DFT results

Au₂Y₃Zn (1 1 0) (No. 123), 7.5 Å thick film | hybrid DFT (HSE06) | electron work function: 3.43 eV
SrY4Se5 (C2/m) | DFT (PBEsol) | heat of formation: -1.89 eV/atom
O₇V₂Y₂ (No. 12), nitrogen incorporated on the oxygen sublattice (site 3 of 3), on 1 of 21 sublattice sites | hybrid DFT (HSE06) | computed occupied-unoccupied gap: 1.411 eV | net μ_spin per cell: 5 μB | highest spin moment of any atom: 1.147 μB
Ba₂InMg₆ (1 0 0) (No. 12), 15.9 Å thick film | optB88-vdW | electron work function: 2.71 eV
Au₃Pd₃V₂ (No. 69) | DFT (LDA) | computed E_gap: 0.00 eV
C15 Co₂Ta, rhodium incorporated on the cobalt sublattice, on 1 of 16 sublattice sites | hybrid DFT (HSE06) (remark: doubtful: the cell isn't fully relaxed) | ΔE_sub: -1.56 eV
HInO₂ (No. 198), neutral indium monovacancy, 64-atom host supercell, chemical potentials taken from the elemental phases | DFT (r2SCAN) | formation enthalpy: 8.38 eV
Ca₂Rh (1 0 1) (No. 140), 6.9 Å thick film | DFT (r2SCAN) | electron work function: 3.00 eV
MgPd3O6 (Cmmm), Li substituting for Mg, 1 in 4 | vdW-DF-C09 (remark: doubtful) | net μ_spin per cell: 0.001 μB | highest spin moment of any atom: 0.000 μB
ZrSiO4 (I41/amd), Ru substituting for Si, 1 in 8 | DFT (r2SCAN) | unit cell dimension a: 6.637 Å | unit-cell parameter c: 6.083 Å | mean distance between the dopant and its 4 nearest neighbours: 1.850 Å | change in average atomic volume: 1.976 %
Cd₂MgSe₃ (101̄0) (No. 164), 10.3 Å thick film | DFT (r2SCAN) | surface energy per unit area: 0.77 J m-2
BaIrGaO6 (P312), (11-20) surface, 5.2 Å film | hybrid DFT (HSE06) | computed minimum direct band gap: 2.082 eV
Ba₂Bi₂Sn (0 0 1) (No. 71), 10.2 Å thick film | DFT (r2SCAN) | electron work function: 1.39 eV
Al₃HfMn₈ (No. 156), neutral hafnium on the aluminum site (next to 3 Al, 1 Hf and 12 Mn), 36-site supercell | DFT (r2SCAN) (remark: doubtful) | electronic DOS in a window of about ±0.4 eV centered on the Fermi energy: 0.801 states/eV per atom | spin polarization near the Fermi level: -27.55 % | net μ_spin per cell: 21.87 μB | highest spin moment of any atom: 3.134 μB
ScPd2AgGa2 (P-3m1), neutral Pd vacancy, 36-atom cell | DFT (r2SCAN) | electronic DOS in a window of about ±0.4 eV centered on the Fermi energy: 0.438 states/eV per atom
As₂Ca₃CdN₂Zn₂ (No. 6) | DFT (r2SCAN) | computed E_gap: 0.48 eV